Rb3CePu2O9 (Cm) | r2SCAN shifted to the HSE06 gap | refractive index at 589 nm for light polarized at 33° to a: 2.20 | index of refraction along b at a wavelength of 589 nm: 2.47 | principal index of refraction at λ = 589 nm with vibration direction 34° from c: 2.63
Ca4AuGa (C2/c) | r2SCAN | formation energy: -0.47 eV per atom
Hg·NH3 (Aem2) | HSE06 | theoretical band gap: 0.00 eV
NbMo2 (I4/mmm) | r2SCAN | niobium 4d density of states at the Fermi energy per eV per niobium atom: 0.38 | molybdenum 4d density of states at the Fermi energy per eV per molybdenum atom: 0.35